First-principles data

ZrSSe, sheet | rev-vdW-DF2 (remark: doubtful) | electron affinity: 5.28 eV
MnAlSi (I4mm) | optPBE-vdW (remark: doubtful) | effective mass of electrons: 1.04 m_0
Ga4AlPSb4 (R3m, No. 160), point defect Zn_Ga (site 3 of 4), substituted fraction x = 1/12 | r²SCAN+SOC (remark: doubtful: it includes the strain energy of another functional's geometry) | substitution energy E_sub: 0.43 eV
Mg2Cd2HgTe5(100) surface (Imm2, No. 44), 9.2 Å thin film | HSE | electron affinity: 3.54 eV